| Compound | Space group | Method | Computed band gap [eV] |
|---|---|---|---|
| Mg(BF4)2 | C2/m | HSE06 | 10.82 |
| CrSbO2F6 | P-1 | HSE06 | 2.81 |
| YAgAu2Al2 | P-3m1 | r2SCAN | 0.00 |
| PdV2Se4S2 | C2/m | HSE06 | 0.00 |
| Cs2CdF5 | P4/mmm | HSE06 | 0.76 |
| Pd4Pt15Ag | P4/mmm | r2SCAN | 0.00 |
| Cs3Na2LaF9 | P-3m1 | HSE06 | 0.00 |
| Bi2MgMnO6 | R3 | HSE06 | 2.87 |